{"compound": "reaction Al(EtCp)(CH3)2* → Al(CH3)2* + (EtCp)* on Al-terminated Ni2Al3(10-11)", "method": "r2SCAN+rVV10//rev-vdW-DF2", "remark": "this method puts whole depositions too far uphill; an adsorbate's ring lies on the surface, and has nearly left its metal", "reaction energy (each species adsorbed separately) [eV]": -0.51}
{"compound": "amorphous In-Ga-Zn oxide (In:Ga:Zn = 5:1:3)", "system": "O atom (neighbours Zn at 1.97 Å (which has 5 O), In at 2.12 Å (5 O), In at 2.14 Å (5 O), Zn at 2.27 Å (5 O)), defect-free, quenched sample 6", "method": "r2SCAN ΔSCF", "remark": "not checked against measurements; a learned potential made the glass", "core-level O 1s binding-energy shift (relative to its element's mean in the defect-free film) [eV]": -0.19}
{"compound": "rhombohedral lanthanum aluminate", "space_group": "No. 167", "system": "substitutional bismuth impurity at the aluminum site, net spin 0 μB at charge +2 and 1 μB at charge +1", "method": "HSE", "remark": "one charge is never the lowest (negative U)", "mass-weighted displacement ΔQ between the charge states (+2/+1) [amu^½ Å]": 1.49, "largest displacement of an atom between the charge states (+2/+1) [Å]": 0.10}
{"compound": "O_C associated with H near the interface of SiO2 on 4H-SiC(11-20)", "system": "2.5 Å into the 4H-SiC from interface 1", "method": "TASK", "remark": "one site in one model; the same calculation in HSE06 missed its lab check", "transition level above valence band of 4H-SiC (+1/-1) [eV]": 2.44}
{"compound": "amorphous In-Ga-Zn oxide (In:Ga:Zn = 10:1:1)", "system": "O atom (bonded to 2 In and 1 Zn; 2.64 Å from the defect) at an O vacancy (charge +2; the missing O was bonded to 3 In; nearest metals In at 1.8 Å, In at 2.4 Å, In at 2.5 Å, In at 3.2 Å and In at 3.3 Å)", "method": "HSE06 on r2SCAN geometries", "remark": "such values missed their lab check; a learned potential made the glass; the sign means little, as η is near 1", "quadrupole coupling C_Q of ¹⁷O [MHz]": -4.71}
{"compound": "α-Al2O3", "space_group": "R-3c", "system": "Hg on Al's site, charge 0, spin 1/2, about C1 symmetry, nucleus: Hg with 6 O at 2.05 to 2.31 Å, part of the defect, 2.2 Å from the atom with the most spin", "method": "r2SCAN on HSE06 geometries", "net spin on the atom (in its Voronoi cell) [electrons]": 0.232}
{"compound": "α-calcium fluoride", "system": "substitutional oxygen impurity at the fluorine site next to a substitutional oxygen impurity at the fluorine site, charge 0, D2h symmetry", "method": "PBEsol at r2SCAN's lattice", "bond length O-O (at the defect) [Å]": 1.515}
{"compound": "TS3 for Ge–O bond cleavage in Ge(OGeH3)(OH)2-OGeH3 (GeO2 cluster model) by aqueous HF2⁻", "system": "3 further explicit waters, etchant at 1 mol/L, associative path; at this point: Ge-O breaks", "method": "ωB97M-V/SMD//B3LYP-D4", "Ge-O Wiberg bond order (bond to the leaving group)": 0.09, "intrinsic atomic orbital charge on the central Ge [e]": 1.79, "intrinsic atomic orbital charge on the leaving O [e]": -0.86}